| Formula | Case | Theory | Zero-point energy [eV] |
|---|---|---|---|
| gaseous CuF(hfac)⁻ | singlet, anion of: fluoro(hexafluoroacetylacetonato)copper | ωB97X-D3(BJ) | 1.849 |